Calculated properties

Compound & System & Method & Remark & Quadrupole coupling C_Q of ¹⁷O [MHz] \\
\hline
amorphous InGaZnO$_{4}$ (a-InGaZnO$_{4}$) & O atom (bonded to 3 In and 1 Zn; 2.79 Å from the defect) at interstitial H (charge -1; as H on metal; nearest metals In at 2.1 Å, In at 2.1 Å, Zn at 2.7 Å, Ga at 2.7 Å and In at 2.7 Å) & HSE06 on r2SCAN geometries & such values missed their lab check; a learned potential made the glass; usually not the lowest form at this charge & 2.22 \\